Simulation summary

formula & symmetry & case & functional & remark & result & observed \\
\hline
LaYAl2O6 & P4/mmm & - & PBEsol & - & mean electron effective mass 0.49 electron masses & - \\
cubic MgTiAgTl & F-43m & - & LDA & - & formation energy -0.02 eV per atom & - \\
rhombohedral strontium subnitride (Sr₂N) & R-3m & uniaxial [0001] strain of +2.4% & r2SCAN & - & volume 30.5 Å³ per atom & - \\
SiO2 & C2/m & - & TPSS & - & computed band gap 5.44 eV & SiO2 (amorphous, fused silica): band gap 9.0 eV (298 K) \\
MgGeN2 & R3m & -0.8% biaxial strain in the (0001) plane & MACE-MPA-0+D3(BJ) (machine-learned potential) & - & volume 12.0 Å³ per atom & - \\
monoclinic In₂GaAlAs₃P & Cm & biaxially strained by +1.2% in the (001) plane & PBEsol & - & mean electron effective mass 0.03 electron masses & - \\
rhombohedral GeSi₉ & R3m & uniaxial [0001] strain of +0.8% & PBEsol & - & mean transverse strain -0.145 % & - \\
orthorhombic Ga₂AlNP₂ & Imm2 & 5 GPa & SevenNet-0 (machine-learned potential) & - & volume 16.4 Å³ per atom & - \\
cubic perovskite strontium hafnate & - & - & GLLB-SC & - & computed band gap 6.87 eV & band gap 6.1 eV (cubic perovskite) \\
ZnAl2P2I2 & C2 & -1% biaxial strain in the (001) plane & PBE & - & hole mass (harmonic mean over directions) 0.730 m_e; energy relative to the unstrained cell 1.407 meV/atom; mean in-plane stress, positive in tension -0.769 GPa & - \\
TaNb2P3 & P-3m1 & - & PBE & doubtful: it includes the strain energy of another functional's geometry & formation energy -0.59 eV per atom & - \\
trigonal HfRu₂N₃ & P-3m1 & - & SevenNet-0 (machine-learned potential) & doubtful: it relaxed to a cell whose proportions differ from the given one's by over 8% & elastic constant C11 510.3 GPa; elastic constant C12 461.5 GPa; elastic constant C13 257.8 GPa; elastic constant C33 390.9 GPa; elastic constant C44 -51.94 GPa & - \\